Within r2SCAN+rVV10, La3GaN (Imma) is found to have a volume of 25.6 Å3/atom.
Within r²SCAN, Pd8ZnSb2 (C2/m) is found to have an absorption cross section per unit volume of a small sphere in water from 400 to 700 nm of 21 μm²/μm³ and an absorption cross section per unit volume of a small sphere in water from 700 to 1350 nm of 5.9 μm²/μm³.
Within r²SCAN, Gd2Ir2Be (Immm) is found to have a Gd magnetic moment of 7.09 μ_B and an Ir magnetic moment of -0.08 μ_B.
Within r²SCAN, D019 trinickel aluminide is found to have a worst-axis resistivity scaling figure of merit ρ0 × λ of 26.6 ×10⁻¹⁶ Ω m².
ordered Mg4.5Zn0.5In (P4/mmm) was studied in r²SCAN, where its zinc 3d density of states at the Fermi energy per eV per zinc atom equals 0.005, its indium 5s density of states at the Fermi energy per eV per indium atom equals 0.065 and its indium 5p density of states at the Fermi energy per eV per indium atom equals 0.63.
Within r²SCAN, Hf5AuZn4 (P4/mmm) is found to have a DOS at EF with SOC of 0.50 per eV per atom.
Within r2SCAN+rVV10, Sc2Te (C2/m) is found to have a scandium 3d occupation number per atom of 1.9, a DOS-weighted average of E − EF over occupied Sc 3d states of -1.41 eV, a tellurium 5s occupation number per atom of 1.7, a DOS-weighted average of E − EF over occupied Te 5s states of -12.26 eV, a tellurium 5p occupation number per atom of 4.6 and a DOS-weighted average of E − EF over occupied Te 5p states of -3.92 eV.
CaLaZn10 (Pmmm) was studied in r²SCAN, where its size of the La NMR quadrupolar coupling CQ equals 5.26 MHz and its frequency of the uppermost La NQR line equals 1.04 MHz.